Computed values

According to rev-vdW-DF2, CH3CH2OH on the TMM-covered Ru(0001) surface (2.9 TMM nm⁻²) (1.02 nm² cell, tmm: trimethylenemethane) has a net Bader charge on the adsorbate of -0.01 e, a work function change on adsorption of -0.46 eV and a highest harmonic wavenumber of the adsorbate of 3655 cm-1.

According to rev-vdW-DF2, AlI3 on the Al/Ni-terminated (110) surface of NiAl at an initial Cl coverage of 7.5 atoms nm⁻² (lateral cell area: 0.94 nm²) (remark: it may split as it lands) has a net Bader charge on the adsorbate of 0.28 e, a work function change on adsorption of 0.51 eV and a highest harmonic wavenumber of the adsorbate of 386 cm-1.

At the rev-vdW-DF2 level, WO2Cl2 adsorbed on Si-terminated tetragonal WSi2(112) precovered with 4.0 N(CH3)2 per nm² (1.24 nm² cell) (remark: the surface itself rearranges; the layer rearranges into a higher form than its reference, and a lower one may exist) shows a net Bader charge on the adsorbate of -2.00 e, a work function change on adsorption of 0.26 eV and a highest harmonic wavenumber of the adsorbate of 634 cm-1.

According to rev-vdW-DF2, Ir(hfac)(CO)2 adsorbed on Ir(111) precovered with 7.4 Si per nm² (1.61 nm² cell, hfac: hexafluoroacetylacetonate) (remark: the surface itself rearranges) has a net Bader charge on the adsorbate of -2.58 e, a work function change on adsorption of 0.07 eV and a highest harmonic wavenumber of the adsorbate of 2954 cm-1.